Simulation summary

Crystal & Case & Method & Remark & Result \\
\hline
mono-F-terminated Si(111), one F per top-layer Si & etch step (*Si)3Si• + COF2(g) → (*Si)3SiF + COF(g) (the dangling bond taking F from COF2), cell area 1.15 nm² & HSE06-D3(BJ)//r2SCAN+rVV10 with a CCSD(T) cluster correction & not checked against measurements & binding energy of the reactant on the surface before reaction (negative if bound) -0.23 eV; reaction energy from the separated reactants to the separated products -0.47 eV; energy of the adsorbed product state with respect to the separated reactants -0.59 eV; E$_{des}$(product) 0.12 eV \\
α-quartz SiO2(0001) with 9.7 geminal silanols per nm² & etch step (*O)SiF3 + NH3(g) → *OH + SiF3(NH2)(g) (NH3 breaking the last Si-O back bond; once the site has reacted with 1 HF), 1.44 nm² cell & HSE06-D3(BJ)//r2SCAN+rVV10 & not checked against measurements & initial-state adsorption energy E$_{ad}$ (negative for binding) -0.76 eV; reaction energy from separated reactants to separated products 0.82 eV; energy of the separated products relative to the separated reactants for the best site found 0.44 eV; energy change on forming the adsorbed products from the separated reactants -0.02 eV \\